[DFT-r2SCAN] Ir [Fm-3m], under a constant hydrostatic pressure of 4 GPa, in tension along [111], other stresses relaxed, stress and strain counted from the hydrostatic state (remark: not checked against measurements; approximate; only a few wavevectors were tested): critical true stress σc (phonon instability occurs first) = 39.8 GPa, tensile engineering strain at first instability = 7.7 %
[DFT-r2SCAN] calcium difluoride [Fm-3m, #225], fluorite-type structure, in shear on (001) along [110], other stresses relaxed (remark: not checked against measurements; approximate; only a few wavevectors were tested): critical true stress σc (phonon instability occurs first) = 5.37 GPa, engineering shear strain γ at first instability = 17.6 %
[DFT-r2SCAN] aluminum(III) oxide [R-3c, #167], corundum-type structure, in biaxial tension in (0001), equal strains in the plane, free along its normal (remark: not checked against measurements; approximate; only a few wavevectors were tested): ideal strength (true stress, limited by elastic instability) = 53.2 GPa, in-plane equibiaxial strain ΔL/L0 at which the lattice first becomes unstable = 14.8 %
[DFT-r2SCAN] elemental ruthenium [P63/mmc, #194], in compression along [2-1-10], other stresses relaxed (remark: not checked against measurements; approximate; only a few wavevectors were tested): critical true stress σc (phonon instability occurs first) = 106.1 GPa, compressive engineering strain at first instability = 13.0 %
[DFT-r2SCAN] TiN [Fm-3m], in tension along [110], other stresses relaxed (remark: not checked against measurements; approximate; only a few wavevectors were tested): critical true stress σc (phonon instability occurs first) = 41.8 GPa, tensile engineering strain at first instability = 12.5 %
[DFT-r2SCAN] nickel monoaluminide [Pm-3m, #221], under a constant hydrostatic tension of 2 GPa, in tension along [111], other stresses relaxed, stress and strain counted from the hydrostatic state (remark: not checked against measurements; approximate; only a few wavevectors were tested): critical true stress σc (phonon instability occurs first) = 21.4 GPa, tensile engineering strain at first instability = 12.0 %
[DFT-r2SCAN] tungsten silicide [I4/mmm, #139], C11b structure, in shear on (001) along [100], other stresses relaxed (remark: not checked against measurements; approximate; only a few wavevectors were tested): critical true stress σc (phonon instability occurs first) = 38.9 GPa, engineering shear strain γ at first instability = 21.7 %
[DFT-r2SCAN] MoSi2 [I4/mmm], C11b structure, in uniaxial strain normal to (110), lateral lattice held (remark: not checked against measurements; approximate; only a few wavevectors were tested): critical true stress σc (phonon instability occurs first) = 32.7 GPa, tensile engineering strain at first instability = 11.0 %